Simulation summary

Formula	Symmetry	System	Method	Mean atomic volume [Å^3/atom]
In4SeS4	C2/m, monoclinic	-	PET-MAD-S 1.6 (machine-learned potential)	23.5
SnGeO3	R-3, rhombohedral	uniaxial strain ∥ [11-20]: +1%	r2SCAN+rVV10	14.6